First-principles data

crystal  symmetry  case  theory  WF [eV]
ScNbPd$_2$Sn$_2$  R3m  (11-20) facet  r²SCAN  4.2
Sc$_2$Ti$_2$N$_3$  C2/m  (11-2) facet  r²SCAN  2.9
Y$_3$BeGe$_2$  Pnma  (001) facet  r2SCAN+rVV10  3.5
NbMo$_4$  R-3m  (10-10) facet  r²SCAN  3.9
TlSb  P63mc  (10-10) surface  r²SCAN  4.5
WGeAs  C2/m  (001) surface  GGA-PBEsol  5.0
RhPd$_3$Bi$_8$  P2/m  (100) facet  r2SCAN+rVV10  4.3
Zr2Si  I4/mcm  (312) surface  r2SCAN+rVV10  3.8